| Compound | Symmetry | Case | Theory | Remark | Result |
|---|---|---|---|---|---|
| N2H4* → 2 NH2* on Cp-precovered Rh(111) (1.9 Cp/nm²) | - | 1.57 nm² cell | r2SCAN+rVV10//rev-vdW-DF2 | the same calculation in rev-vdW-DF2 missed its lab check on clean surfaces' barriers; the slab's lower magnetic state isn't used | activation barrier from the adsorbed reactant 0.48 eV; reverse activation barrier from the separately adsorbed products 1.97 eV |
| amorphous Si42C10O64 cell representing H-free SiOC with 9 at.% C | - | reaction Si-C + HBr → Si-Br + H-C of one molecule with one Si-C bond, at one 1.97 Å bond picked for a low product, with the attacked Si bonded to 3 O and 1 C, and the leaving C to 4 Si at angles of 100°, 110° and 111° to the bond, in the product | r2SCAN+rVV10 | the glass is a bond-switching model | distance from the attacked Si to the leaving C 4.49 Å; distance from the attacked Si to the molecule's Br 2.19 Å; distance from the molecule's Br to the transferred H 5.14 Å; distance from the leaving C to the transferred H 1.10 Å |
| cleavage of adsorbed SiH3CH3 to adsorbed SiH2CH3 plus adsorbed H on Ru/Si-terminated CsCl-type RuSi(110) precovered to 2.1 tmm per nm² | - | 0.97 nm² cell, tmm: trimethylenemethane | RPBE//rev-vdW-DF2 | not checked against measurements; it may split as it lands | reaction energy (each species adsorbed separately) -0.11 eV |
| gas-phase ligand exchange between GaF3 and SiH(CH3)3 to form GaHF2 and SiF(CH3)3 | - | - | ωB97M-V//ωB97X-D3(BJ) | not checked against measurements | activation enthalpy at 298 K (from separated reactants, singlet path) -23.5 kJ/mol |
| SiO2/4H-SiC (polar faces, model 4) | - | C atom (bonded to 1 C at 1.65 Å and 3 Si at 1.88 to 1.95 Å; 1.2 Å from the defect's centre; 1.3 Å into the 4H-SiC from the interface at the Si face (0001) of 4H-SiC) at a regular C-C bond with added 2 H (charge +2; 0.1 Å into the 4H-SiC from the interface at the Si face (0001) of 4H-SiC) in a stack | r2SCAN ΔSCF on HSE06 geometries | atoms' shifts narrowly missed their lab check; one small model of the interface; a bond of the stack has broken; the named bond stays whole, and another breaks | core-level C 1s binding-energy shift (relative to the mean line inside the 4H-SiC without the defect) 1.82 eV |
| uncovered (111) face of copper | - | Cl atom (bonded to C, and to Cu of the surface; one of 2 alike) of intact adsorbed CCl4, coverage 1.14 per nm² | r2SCAN ΔSCF on r2SCAN+rVV10 geometries | not checked against measurements; at best metastable, as a reacted form is lower | core-level Cl 2p3/2 binding-energy shift (relative to Cl bonded to C in gaseous CCl4, after adding the adsorbate-free surface's work function) -2.10 eV; initial-state part of the Cl 2p3/2 shift (relative to Cl bonded to C in gaseous CCl4, after adding the adsorbate-free surface's work function) 1.14 eV; final-state (screening) part of the Cl 2p3/2 shift (relative to Cl bonded to C in gaseous CCl4, after adding the adsorbate-free surface's work function) -3.24 eV |
| reaction Ir(C2H4)2(acac)* → Ir(C2H4)2* + acac* on Ir(111) precovered with 5.6 CO per nm² | - | 1.61 nm² cell, acac: acetylacetonate | r2SCAN+rVV10//rev-vdW-DF2 | the same calculation in rev-vdW-DF2 missed its lab check on clean surfaces' barriers; DFT didn't follow the whole path | activation barrier from the adsorbed reactant 0.67 eV; energy of the transition state relative to the gas-phase reactant -1.58 eV |
| ZrSiO4 | I41/amd | La on Zr's site next to a vacancy of O, charge -2, spin 1/2, about Cs symmetry, nucleus: O with 1 Si at 1.61 Å, 1 Zr at 2.08 Å and 1 La at 2.60 Å, 4.67 Å from the atom with the most spin | HSE06 | - | isotropic ¹⁷O hyperfine coupling a -6.31 MHz; axial ¹⁷O hyperfine coupling b (A∥ = a + 2b) -0.61 MHz; quadrupole coupling eQVzz/h of ¹⁷O -3.43 MHz; field-gradient asymmetry η 0.04; net spin on the atom (in its Voronoi cell) 0.005 electrons; net s spin on the atom (in its PAW sphere) 0.001 electrons |
| nitrogen substituting for oxygen near the interface of amorphous HfO2 on amorphous In3GaZn2O8 | - | 6.4 Å into the amorphous In3GaZn2O8 from interface 1 | HISS | one site in one model; shallow levels aren't counted; includes a wider rearrangement of the stack; a more oxidized form may be more stable; its depth differs with its charge | stable charge with the Fermi level at the VBM of amorphous In3GaZn2O8 5 e |
| amorphous sp²-BN | - | reaction B-N + HCl → B-Cl + H-N of one molecule with one B-N bond, at one 1.44 Å bond picked as typical, with the attacked B bonded to 3 N, and the leaving N to 3 B at angles of 110° and 119° to the bond | transition-state theory on r2SCAN+rVV10 | not checked against measurements; the glass is a bond-switching model; may be several orders of magnitude too high; the highest of 2 saddles; a higher saddle may lie on the way; no tunnelling or back reaction | log10 of the rate constant in s⁻¹ (once the molecule is beside the bond, 25 °C) -17.6; log10 of the rate per bond in s⁻¹ (in equilibrium with the gas at 1 bar, 25 °C) -30.7 |
| cubic Y2O3 | Ia-3 | Ge on Y's site next to Hf on Y's site, charge -1, spin 1/2, on the Y site with 6 O at a mean 2.28 Å and the Y site with 6 O at a mean 2.28 Å, about C1 symmetry, nucleus: O with 1 Hf at 2.05 Å and 2 Y at 2.26 to 2.27 Å, 3.18 Å from the atom with the most spin | r2SCAN on HSE06 geometries | the sign means little, as η is near 1 | quadrupole coupling eQVzz/h of ¹⁷O 0.91 MHz |
| Ru at the coincidence interface of Cu(111) with two sheets of 2H-MoS2 | - | one solute atom per 1.04 nm², matched at 19:12 surface cells, rotated by 6.6°, MoS2 strained by -0.2% and -0.2% | rev-vdW-DF2 | the same calculation in r2SCAN missed its lab check; an idealized interface, with no sites tried inside the MoS2 | Rice-Wang change in the work of separation per solute atom (negative if embrittling) (solute on the Cu fracture surface) 0.42 eV |
| Ca_Ga near the interface of the Si3N4-capped polar faces of GaN | - | 3.0 Å into the GaN from interface 1, the Ga face, (0001), of GaN against Si3N4 | HSE06 | one site in one model; this method missed its lab check | transition level above valence band of GaN (0/-1) 0.68 eV |
| InP | F-43m | In vacancy at the P core of the 30° Shockley partial, Burgers vector 1/6⟨112⟩, line along ⟨110⟩, glide plane (111), core structure: glide set, with its core atoms paired along the line, one defect per 16.7 Å of line | r²SCAN | this method missed its lab check in Si; includes the potential of a charged line, which depends on the cell; a neighbour fills the vacancy at the core or in the bulk | binding energy to the dislocation (positive if they attract, Fermi level 0.49 eV above the valence band) 0.93 eV; binding energy to the dislocation (positive if they attract, Fermi level 0.99 eV above the valence band) 1.15 eV |
| amorphous In-Ga oxide (In:Ga = 1:5) | - | O atom (bonded to 1 In and 2 Ga; 2.56 Å from the defect) at interstitial H (charge -1; as H on metal; nearest metals Ga at 1.7 Å, In at 1.8 Å, Ga at 2.3 Å, In at 2.8 Å and Ga at 3.6 Å) | LAK on r2SCAN geometries | such values missed their lab check; a learned potential made the glass; usually not the lowest form at this charge | quadrupole coupling C_Q of ¹⁷O 5.61 MHz |
| hydroxylated hexagonal La2O3(0001) (rearranged, surface OH) with 3.3 HCl/nm² adsorbed | - | removal of one surface atom as H2O(g), 1.20 nm² cell | HSE06//r2SCAN+rVV10 | not checked against measurements; a rebuilt layer, which a real surface needn't reach; an upper bound | removal energy (at the easiest site found, with any ligands taken from the surface) 1.92 eV |
| a-Ga-Zn-O (cation ratio Ga:Zn = 1:1) | - | O atom (bonded to 2 Ga and 1 Zn; 3.76 Å from the defect) at interstitial H (charge +1; as a hydroxyl; nearest metals Ga at 2.4 Å, Zn at 2.4 Å, Ga at 3.0 Å, Zn at 3.1 Å and Zn at 3.5 Å) | LAK on r2SCAN geometries | such values missed their lab check; a learned potential made the glass | quadrupole coupling C_Q of ¹⁷O 3.64 MHz |
| Si(100)-(2×1):Cl with one Cl per dimer Si atom | - | one impact of a neutral 25 eV H atom, incident along the normal, aimed at a point 0.1 Å from the highest Si atom, on a line that passes 0.75 Å from Cl 1.9 Å above the top and 0.10 Å from Si at the top, slab at 0 K, at the moment of the greatest force on the projectile | r2SCAN molecular dynamics | one trajectory, not a mean | force on the projectile 67.4 eV/Å; distance from the projectile to the nearest Si atom 0.79 Å; kinetic energy of the projectile 9.84 eV |
| a-In-Zn-O (cation ratio In:Zn = 1:5) | - | O atom (bonded to 1 In and 3 Zn; 2.62 Å from the defect) (the higher in coupling of 2 such) at an O vacancy with one H 2.7 Å away (charge -1; as H on metal; the missing O was bonded to 4 Zn; the metals nearest to the vacant site are Zn at 1.6 Å, Zn at 1.7 Å, Zn at 1.7 Å, Zn at 2.8 Å and Zn at 3.1 Å) | r²SCAN | such values missed their lab check; a learned potential made the glass; metals trap two of the electrons, and in HSE06 such forms are almost never as stable as charge +1 | quadrupole coupling C_Q of ¹⁷O 3.99 MHz; field-gradient asymmetry η 0.78 |
| a shorted capacitor of tetragonal (P4mm) BaTiO3 (001) between Pt(001) electrodes | - | 17 cation planes thick, ending in BaO, fcc Pt strained to fit the film, abrupt single-domain model, with La in place of all the outermost cations at its top interface, polarized away from the top interface, reached by spontaneous reversal from the opposite polarity | r2SCAN+rVV10 | not checked against measurements | shift of the top interface's electron barrier from the stoichiometric interface's (with the stoichiometric capacitor polarized the opposite way) -0.02 eV |
| gaseous ReO2F | - | name: fluorodioxorhenium | G0W0@ωB97X-D3(BJ)//ωB97X-D3(BJ) | not checked against measurements | binding energy of occupied level 1 (counted from the highest, with levels of like energy grouped) 10.0 eV; binding energy of occupied level 2 (counted from the highest, with levels of like energy grouped) 12.9 eV; binding energy of occupied level 3 (counted from the highest, with levels of like energy grouped) 13.8 eV; binding energy of occupied level 4 (counted from the highest, with levels of like energy grouped) 13.9 eV; binding energy of occupied level 5 (counted from the highest, with levels of like energy grouped) 15.0 eV; binding energy of occupied level 6 (counted from the highest, with levels of like energy grouped) 15.1 eV |
| orthorhombic RhSi | Pnma | one He atom captured by the Si monovacancy | PBEsol on rescaled r2SCAN geometries | not checked against measurements | log10 of the vacancies per host atom needed to trap half of the He (100 °C) -31.7; log10 of the vacancies per host atom needed to trap half of the He (400 °C) -18.0; log10 of the vacancies per host atom needed to trap half of the He (800 °C) -11.7 |
| antiparallel bilayer of WGe2N4 midway between AbBcBbA BaAcAaB and AbBcBbA CbBaBbC stacking | - | sites lettered from the bottom, anions in capitals | optB86b-vdW | not checked against measurements | energy relative to AbBcBbA BaAcAaB stacking 35.81 meV per unit cell; interlayer spacing between the facing atomic planes 2.975 Å |
| the aqueous cleavage of the Si-Si bond of SiH2-Si on an edge of a ten-atom cage cut from silicon and capped with H, as on a (100) face (a cluster model of silicon) by NH2O⁻ | - | 3 further explicit waters, etchant at 1 mol/L, associative path | LC-ωPBE-D3(BJ)/SMD//B3LYP-D4 | this method missed its lab check | Gibbs energy of the fourth transition state relative to the separated reactants (H transfer, 25 °C) 70.2 kJ/mol; Gibbs energy of the product complex relative to the separated reactants (25 °C) -30.1 kJ/mol |